| Formula | Space group | Case | Method | Remark | Result |
|---|---|---|---|---|---|
| clean iridium (111) surface | - | ordered monolayer of the thiol C4H10S (R-SH → RS* + ½ H2, R = butyl), areal density 5.24 nm⁻², 1-molecule supercell | BEEF-vdW on rev-vdW-DF2 geometries | not checked against measurements; a thicker slab probably binds a little more strongly | reaction energy per molecule (from the uncoated surface and the gas, negative if favourable) -1.48 eV |
| gas-phase dissociation CoCp(OH2) → CoCp + H2O | - | - | B2GP-PLYP-D3(BJ)//ωB97X-D3(BJ) | not checked against measurements | bond dissociation energy at 0 K 0.86 eV |
| tin atom replacing molybdenum next to a missing sulfur atom in a free-standing 2H-MoS₂ monolayer | - | - | HSE06 | such sites, shapes and spins missed their lab check | distance from the Sn atom to its nearest neighbour, S (charge +1) 2.54 Å; Bader charge of the Sn atom (charge +1) 1.17 e; distance from the Sn atom to its nearest neighbour, S (charge 0) 2.54 Å; Bader charge of the Sn atom (charge 0) 1.18 e; net spin moment (charge -1) 1 μB; distance from the Sn atom to its nearest neighbour, S (charge -1) 2.59 Å |
| otherwise H-covered Si(001)-2×1 with unrebonded SB steps | - | reaction SiH3Cl(g) → SiH2Cl* + H* (dissociative adsorption) at two neighbouring atoms of a step's edge (bare Si and bare Si), 4.73 nm² cell | RPBE//r2SCAN+rVV10 | not checked against measurements | adsorption energy before reaction (negative if bound) 0.21 eV; reaction energy (from the separated reactants to the product) -1.65 eV |
| pristine (1̄11) facet of m-ZrO₂ | - | O atom (bonded to C, and to Zr of the surface; accepting an H bond from O) of intact adsorbed acetylacetone (enol), at a coverage of 0.75/nm² | r2SCAN+rVV10 | at best metastable, as a reacted form is lower | bond length O-C 1.32 Å; bond length O-Zr (to the surface) 2.07 Å; hydrogen-bond length from H to its acceptor (accepted from O) 2.09 Å; height above the adsorbate-free surface's top heavy atom 1.0 Å |
| an isolated pair of neutral Hf atoms | - | lowest electronic state found | scalar-relativistic r2SCAN | - | highest occupied orbital energy (0.4 Å apart) -3.33 eV; highest occupied orbital energy (0.45 Å apart) -2.76 eV; highest occupied orbital energy (0.5 Å apart) -5.03 eV; highest occupied orbital energy (0.6 Å apart) -5.27 eV; highest occupied orbital energy (0.7 Å apart) -5.95 eV; highest occupied orbital energy (0.8 Å apart) -4.95 eV |
| atomic H adsorbate on Ge(111) capped with one Cl per top Ge atom | - | surface coverage 0.80 /nm² | HSE06-D3//r2SCAN+rVV10 | not checked against measurements; distant slab atoms move, so it may depend on the cell's size; at best metastable, as a reacted form is lower in r2SCAN+rVV10 | adsorption energy (negative if bound) -0.47 eV; adsorption energy (against half a free H2 molecule) 1.79 eV |
| δ-YH2 | Fm-3m | r2SCAN structure | r2SCAN + Boltzmann transport with a constant relaxation time | this method missed its lab check on Hall coefficients for a constant mean free path | ordinary weak-field Hall coefficient at 295 K (negative if electron-like) -0.049 ×10⁻¹⁰ m³/C |
| BaCd | Pm3̄m | at the r2SCAN equilibrium geometry | HSE06 + Boltzmann transport with a constant mean free path | not checked against measurements | transverse orbital magnetoresistance Δρ/ρ (averaged over three axes, with field times mean free path at 100 T nm) 0.42 %; transverse orbital magnetoresistance Δρ/ρ (averaged over three axes, with field times mean free path at 1000 T nm) 24 %; longitudinal orbital magnetoresistance Δρ/ρ (averaged over three axes, with field times mean free path at 100 T nm) 0.048 %; longitudinal orbital magnetoresistance Δρ/ρ (averaged over three axes, with field times mean free path at 1000 T nm) 1.8 % |
| TiSi | Pnma | free-standing 0.82 nm diameter [001] nanowire, 18 atoms per repeat, as Ti9Si9 | PBEsol on rescaled r2SCAN geometries | - | density of states at the Fermi level 0.702 states/(eV atom) |
| bare α-Al2O3(0001) | - | surface Al atom (bonded to 3 O, and to Ru of the adsorbate; 0.5 Å above the adsorbate-free surface's top heavy atom) beside intact adsorbed Ru(EtCp)2, coverage 0.73 per nm² | HSE06 ΔSCF on r2SCAN+rVV10 geometries | its lab check passed, but had no case like this | core-level Al 2p3/2 binding-energy shift (relative to the substrate's own line) -0.27 eV |
| bilayer α-In₂Se₃ with oppositely polarized layers (tetrahedral sides inward) in AcBbA BcCaB registry | - | under -4% biaxial strain, stacking listed bottom to top, anions in uppercase | optB86b-vdW | not checked against measurements; a layer's own planes slip at some shifts, so it may keep its form only by symmetry | electrostatic potential step (vacuum above minus below) -16.4 mV; interlayer shear mode of rigid layers 10.9 cm-1; interlayer breathing mode of rigid layers 20.9 cm-1; mean electrostatic potential at the upper layer's atoms minus the lower's -16.6 mV |
| amorphous indium-zinc oxide (1:5 In:Zn) | - | O atom (bonded to 1 In and 3 Zn at 1.94 to 2.12 Å), non-defective cell, melt-quench realization 2 | r²SCAN | such values missed their lab check; a learned potential made the glass | quadrupole coupling C_Q of ¹⁷O 1.91 MHz; field-gradient asymmetry η 0.36 |
| clean Si(001)-2×1, strained by −1.5% in its plane | - | reaction Al (adatom) + Si (top layer) → Al (top layer) + Si (adatom) (an adatom's exchange into the top layer), 2.29 nm² cell | r2SCAN+rVV10 | - | zero-point correction to the activation barrier -0.02 eV; zero-point correction to the reaction energy 0.00 eV |
| [Zn(HO₂)₂(H₂O)₃] dissolved in water | - | trigonal bipyramidal, singlet, ligand bound by 2 O, protonated at O ×2; ligand, in any protonation state: peroxide | ωB97M-V/SMD//B3LYP-D4 with no outer waters | - | HOMO energy -9.344 eV; LUMO energy (may be a diffuse state) 0.687 eV; continuum solvation energy -177.2 kJ/mol; dipole moment 10.37 D |
| hexagonal GaN | - | F(N) defect, spin state with total moment 1 μB for defect charge +1 and 0 μB for defect charge 0 | r²SCAN | one charge is never the lowest (negative U); such values missed their lab check | relaxation energy (charge +1, from the geometry of charge 0) 1.18 eV; Huang Rhys factor (charge +1, from the geometry of charge 0) 62; effective phonon energy (charge +1, along the +1/0 configuration coordinate) 17 meV; relaxation energy (charge 0, from the geometry of charge +1) 0.82 eV; Huang Rhys factor (charge 0, from the geometry of charge +1) 31; effective phonon energy (charge 0, along the +1/0 configuration coordinate) 23 meV |